DFT results

## Hf3Zr2N5 [I4/mmm], +6.75% shear strain between [100] and [001]
LDA results
DOS near E_F (about ±0.2 eV): 0.300 states/eV per atom
strain-induced change in total energy: 21.40 meV/atom
shear stress: 9.073 GPa

## K2PdF4 (potassium tetrafluoropalladate(II)) [I4/mmm], -3% biaxial strain in the (001) plane, other dimensions held
GGA-PBE results
DOS near E_F (about ±0.2 eV): 0.254 states/eV per atom
strain-induced change in total energy: 11.92 meV/atom
average in-plane stress (tensile positive): -3.342 GPa